We ran rev-vdW-DF2 on titanium(III) nitride (110) (8.9 Å slab) (remark: doubtful: it includes the strain energy of another functional's geometry) and found that its E_surf is 3.01 J/m^2.

We ran MEAM (force field) on PtCu3 (010) (C2/m) (6.8 Å slab) and found that its E_surf is 1.70 J/m^2.

When GeSiO4 (100) (Pmn21) (5.6 Å slab) is calculated with PBE+D3(BJ) (remark: doubtful: it includes the strain energy of another functional's geometry), the E_surf is 1.21 J/m^2.

We ran PBEsol on the (100) surface of NbTa (Cmmm) (8.2 Å film) and found that its E_surf is 2.67 J/m^2.

We ran MACE-MPA-0 (machine-learned potential) on HfMoAs4 (010) (Cm) (10.1 Å slab) and found that its E_surf is 1.28 J/m^2.

When 2H-aluminum monophosphide (10-10) (10.0 Å slab) is calculated with PBEsol+D3 (remark: doubtful: it includes the strain energy of another functional's geometry), the E_surf is 1.04 J/m^2.

When iron monoboride (001) (Pnma) (4.0 Å slab) is calculated with LDA (remark: doubtful: it includes the strain energy of another functional's geometry), the E_surf is 3.43 J/m^2.

We ran EAM (force field) on Fe2Co (010) (Fmmm) (10.1 Å slab) and found that its E_surf is 1.66 J/m^2.

When hafnium(IV) carbide (10-10) (P63mc) (9.8 Å slab) is calculated with PBEsol, the E_surf is 2.20 J/m^2. Experiment gives HfC (phase not stated) a mean surface energy of 2.13 J/m² (1723 K, multiphase equilibrium).

When TiMo2 (001) (Fmmm) (6.6 Å slab) is calculated with EAM (force field), the E_surf is 2.29 J/m^2.

We ran PBEsol on LiSc2Pt (110) (Fm-3m) (4.6 Å slab) and found that its E_surf is 1.28 J/m^2.

When InAlAsSb (11-20) (R3m) (8.8 Å slab) is calculated with PBEsol (remark: doubtful: it includes the strain energy of another functional's geometry), the E_surf is 0.57 J/m^2.

When hafnium titanate (010) (P21212) (10.1 Å slab) is calculated with r2SCAN (remark: doubtful: it includes the strain energy of another functional's geometry), the E_surf is 1.42 J/m^2.

We ran PBEsol on hcp aluminium (10-10) (P63/mmc) (4.9 Å slab) (remark: doubtful: it includes the strain energy of another functional's geometry) and found that its E_surf is 0.90 J/m^2. As measured, Al (Fm-3m) has a mean surface energy of 0.98 J/m² (crystal-vapor).

We ran MS2 on γ-tin difluoride (001) (P41212) (12.4 Å slab) (remark: doubtful: it includes the strain energy of another functional's geometry) and found that its E_surf is 0.09 J/m^2.

When Hf2TiC3 (10-10) (P-3m1) (5.5 Å slab) is calculated with PBE (remark: doubtful: it includes the strain energy of another functional's geometry), the E_surf is 3.82 J/m^2.

When InAl2N3 (11-20) (P3m1) (9.8 Å slab) is calculated with PBEsol+D3(BJ) (remark: doubtful: it includes the strain energy of another functional's geometry), the E_surf is 2.04 J/m^2.

When Cs2TiCl3Br3 (11-20) (R3m) (14.8 Å slab) is calculated with PBEsol, the E_surf is 0.09 J/m^2.

When the (001) surface of Mg3Ru2 (P4132) (7.0 Å film) is calculated with PET-OMAD-S (machine-learned potential), the E_surf is 1.44 J/m^2.

When barite-type KO4Cl (001) (3.6 Å slab) is calculated with PBE+D3(BJ) (remark: doubtful: it includes the strain energy of another functional's geometry), the E_surf is 0.21 J/m^2.

We ran PBE on Sc2TiSiO7 (010) (Cm) (4.4 Å slab) and found that its E_surf is 1.30 J/m^2.

We ran PBE on α-elemental tantalum (110) (14.1 Å slab) and found that its E_surf is 2.37 J/m^2. When Ta (Im-3m) is measured, the mean surface energy is 2.5 J/m² (solid-vapor, at the melting point).

When Ni3Ga2Sn2 (001) (C2/m) (14.7 Å slab) is calculated with PBE, the E_surf is 0.81 J/m^2.

We ran PBEsol on the (100) surface of Mg2SnSiN4 (I-4) (11.8 Å film) and found that its E_surf is 2.91 J/m^2.